Calculated properties

| crystal | symmetry | case | functional | surface formation energy [J/m^2] |
|---|---|---|---|---|
| TaWMo(0 1 0) surface | #42 | 4.6 Å slab | DFT-PBE | 2.8 |
| ordered Ga0.5Al0.5N(1 0 0) surface | #31 | 6.3 Å slab | DFT-PBE | 1.9 |